Simulation summary

Calculations on splitting of chemisorbed MoOBr3 into adsorbed MoBr3 and an oxygen adatom on Si-terminated MoSi2(112) with the tetragonal structure with rev-vdW-DF2 (remark: this method puts whole depositions too far uphill) yield a surface reaction energy ΔE, each adsorbate in its own cell of -0.79 eV.
With optB88-vdW//rev-vdW-DF2, we obtain for the reaction SiH3OH* → SiH3* + OH* on Mo(111) (remark: not checked against measurements) a surface reaction energy ΔE, each adsorbate in its own cell of -1.27 eV.
With optB88-vdW//rev-vdW-DF2, we obtain for the elementary step Al(N(CH3)2)3* + TiCl4* → Al(N(CH3)2)3Cl* + TiCl3* over Al3Ti(110) with Al termination (remark: this method puts whole depositions too far uphill) a surface reaction energy ΔE, each adsorbate in its own cell of 0.46 eV.
Calculations on SiHN(CH3)2(ads) → SiN(CH3)2(ads) + H(ads) on Si-terminated PtSi(011) (axes b < a < c) with r2SCAN+rVV10//rev-vdW-DF2 (remark: not checked against measurements) yield a surface reaction energy ΔE, each adsorbate in its own cell of -0.13 eV.
Calculations on the reaction Ru(chd)(CO)3 → C9H7O3Ru* + H* (by C-H scission; Ru(chd)(CO)3 = tricarbonyl(1,3-cyclohexadiene)ruthenium) at a full inhibitor layer of 3-hexyne (bound by hexyne → C6H9* + ½ H2; 3.2 per nm²) on clean Ru(0001) surface (1.57 nm² cell) with optB88-vdW//r2SCAN+rVV10 (remark: not checked against measurements; a product has no bond to the surface, and might desorb; the inhibitors move aside, over an unknown barrier) yield a ΔE_rxn (separated reactants → adsorbed products) of 0.60 eV.
With r2SCAN+rVV10, we obtain for the reaction SiH2Cl* → SiH2* + Cl* (further dissociation; following SiH2Cl2 → SiH2Cl* + Cl*; the grafted Si is bonded to three Cu of the surface) on Cu(111) clean surface (0.88 nm² cell) (remark: not checked against measurements) a reaction energy (ΔE_rxn) of 0.00 eV.
With optB88-vdW//rev-vdW-DF2, we obtain for the reaction CH2C* → CHC* + H* on Ir(111) (remark: not checked against measurements) a surface reaction energy ΔE, each adsorbate in its own cell of 0.72 eV.
Calculations on C2* → 2 C* on the Al/Sc-terminated Al3Sc(111) surface with RPBE//rev-vdW-DF2 (remark: not checked against measurements; the surface itself rearranges; an adsorbed atom has sunk below the surface) yield a surface reaction energy ΔE, each adsorbate in its own cell of -0.26 eV.
With rev-vdW-DF2, we obtain for CH3NH* dissociation to CH3N* + H* on the CoSi2(110) surface exposing both Co and Si (remark: not checked against measurements) a surface reaction energy ΔE, each adsorbate in its own cell of 0.10 eV.
With optB88-vdW//rev-vdW-DF2, we obtain for CH3C(CH3)NH2* dissociation to CH3C(CH3)NH* + H* at the (111) surface of rhodium (remark: not checked against measurements) a surface reaction energy ΔE, each adsorbate in its own cell of 0.02 eV.
With rev-vdW-DF2//r2SCAN+rVV10, we obtain for the etch step *AlCl2 + *Cl → AlCl3(g) (the Al is an adatom, and takes Cl from the terrace) on NiAl(110) with 6.5 Cl per nm² on its terrace (0.92 nm² cell) (remark: not checked against measurements; another form of the site takes a further ligand with no barrier) a ΔE_rxn including desorption of the products of 1.41 eV, a reaction energy excluding product desorption of -0.14 eV and a reaction energy to the adsorbed product in its lowest form found of -0.58 eV.
Calculations on the reaction Ge-O + H2O → Ge-OH + H-O of one molecule with one Ge-O bond in a-GeO2 (lowest found in a search over such bonds) with r2SCAN on r2SCAN+rVV10 geometries (remark: the same calculation in r2SCAN+rVV10 missed its lab check on reaction energies; a learned potential made the glass) yield a reaction energy ΔE referenced to the isolated molecule and the bare glass, negative if favorable of -0.68 eV.
With optB88-vdW//rev-vdW-DF2, we obtain for the reaction Al(CH3CH(CH2)CH3)3I* → Al(CH3CH(CH2)CH3)2I* + CH3CH(CH2)CH3* on Al-terminated θ-CuAl2(001) (remark: this method puts whole depositions too far uphill) a surface reaction energy ΔE, each adsorbate in its own cell of -0.40 eV.
With r2SCAN+rVV10, we obtain for the reaction O-H* + RuCp2 → O-Ru(C5H5)* + CpH (RuCp2 = bis(cyclopentadienyl)ruthenium) at a full inhibitor layer of acetic acid (bound by AcOH + OH* → C2H3O2* + H2O; 3.4 per nm²) on a-SiO2 (4.1 OH/nm²) (1.45 nm² cell) (remark: not checked against measurements; one patch of a glass that a learned potential made; the separated products may be too high; the slab has a lower form) an energy of the separated products relative to the separated reactants of 2.17 eV.
With HSE06-D3(BJ)//r2SCAN+rVV10, we obtain for the reaction H* + H* → H2(g) (recombinative desorption) at the two atoms of one dimer (Si-H and Si-H) on otherwise clean Si0.5Ge0.5(001)-(2×1) coherently strained to Si (−2.0% strain) (2.36 nm² cell) (remark: not checked against measurements; one random arrangement of the alloy) an overall reaction energy, products separated of 1.94 eV, a surface reaction energy excluding product desorption of 1.85 eV and an energy of desorption of the gaseous product of 0.10 eV.
With ωB97M-V//r2SCAN+rVV10, we obtain for the reaction Si-H* + SiH3(NSi2H6) → Si-SiH3* + disilazane on Si(100)-(2×1) with two H per dimer, one on each dimer atom (1.18 nm² cell) (remark: not checked against measurements) a ΔE_rxn (separated reactants → adsorbed products) of -0.07 eV, an energy of the separated products relative to the separated reactants of 0.29 eV and an energy required to desorb the gaseous product of 0.36 eV.